With hybrid DFT (HSE06), we obtain for a Bi dopant on an Y site in cubic yttrium oxide (space group Ia-3) (Y site type: 6 × O at mean 2.28 Å, spin polarization 0 μB at q = +2 and 1 μB at q = +1) (remark: one charge is never the lowest (negative U); the host also self-traps holes; such barriers missed their lab check, and real ones can be far lower) a height of the crossing point above the initial-state minimum in the configuration coordinate diagram, hole capture at q = +1 of 0.10 eV and a Marcus activation energy for hole capture by the defect in charge state +1 of 0.07 eV.